First-principles data

| formula | system | functional | remark | result |
|---|---|---|---|---|
| hydroxylated monoclinic HfO2(-111), with 2.3 terminal OH and 2.3 bridging OH per nm² | C atom (bonded to 2 H and 2 C; C-C 1.53 to 1.54 Å) of intact adsorbed BuPO3H2, coverage 0.76 per nm² | PBEsol ΔSCF on r2SCAN+rVV10 geometries | its lab check passed, but had no case like this; at best metastable, as a reacted form is lower | BE(C 1s) relative to E_vac of the surface prior to adsorption (single-line experimental calibration) 290.15 eV |
| (110) surface of molybdenum with a 2×1 superstructure of oxygen in threefold hollows at half-monolayer coverage | C atom (in CH3O; bonded to 3 H and O) of the adsorbed product of the step MeOH → OMe* + H* (MeOH dissociates at a bond to H), at a coverage of 0.89/nm² | RPBE ΔSCF on r2SCAN+rVV10 geometries | the product may have lower forms | C 1s BE (vs. EF, one-point calibration to experiment) 285.96 eV |
| clean NiSi(010) (Pnma setting, b the shortest axis) | C atom (bonded to 2 O and C, and to Si of the surface) of intact adsorbed EtCOOH, at a coverage of 0.89/nm² | RPBE ΔSCF on r2SCAN+rVV10 geometries | its lab check passed, but had no case like this; the thin slab distorts; the surface is metastable, as it has a lower form; at best metastable, as a reacted form is lower; a bond of the surface opens | C 1s BE (vs. EF, one-point calibration to experiment) 286.64 eV |
| hydroxylated α-Al2O3(0001), with 15.3 bridging OH per nm² | C atom (in C5HF6O2, which has no bond to the surface; bonded to H and 2 C) of reacted hexafluoroacetylacetone (enol) (split into C5HF6O2 (with no bond to the surface) and H (on O)), coverage 0.73 per nm² | r2SCAN ΔSCF on r2SCAN+rVV10 geometries | its lab check passed, but had no case like this; other products may be lower | BE(C 1s) relative to E_vac of the surface prior to adsorption (single-line experimental calibration) 288.96 eV |